First-principles data

1. K2LiLaBi2 (P-4m2): r2SCAN ΔHf -0.78 eV/atom
2. ScZrTi2N5 (Cm): r2SCAN ΔHf -1.77 eV/atom
3. Ge2Hf2NbTi (P42/mmc): r2SCAN ΔHf -0.73 eV/atom
4. As6Ba3Fe8Ge2 (Amm2): r2SCAN ΔHf -0.45 eV/atom